First-principles data

compound & symmetry & system & experiment & method & theoretical minimum direct band gap [eV] \\
\hline
B1 NaBr & - & - & band gap = 7.5 eV (NaCl structure) & GW (G₀W₀@PBE) & 6.746 \\
Zn$_7$S$_4$Se$_3$ & #160 & +1.6% (0001) biaxial strain & - & HSE06 & 2.572 \\